Computed values

## orthorhombic Fe2AlGe in Fmm2, without spin polarization
GGA-PBEsol results
electronic density of states near the Fermi level (within about 0.4 eV): 0.903 states/eV per atom
total energy with respect to the ferromagnetically initialised solution: 0.17 meV per Fe atom

## cubic AuSnSb in F-43m
optPBE-vdW results
remark: doubtful
electronic density of states near the Fermi level (within about 0.4 eV): 0.374 states/eV per atom

## tetragonal PtCuO4 in I41md
GGA-PBEsol results
electronic density of states near the Fermi level (within about 0.4 eV): 0.740 states/eV per atom
degree of spin polarisation around E_F: -1.84 %
largest atomic spin magnetic moment: 0.146 Bohr magnetons

## UNi2Ge2 in I4/mmm, +3% biaxial strain in the (100) plane
PBEsol+SOC results
electronic density of states near the Fermi level (within about 0.4 eV): 1.548 states/eV per atom
largest atomic spin magnetic moment: 1.535 Bohr magnetons
maximum on-site orbital magnetic moment (absolute value): 2.373 Bohr magnetons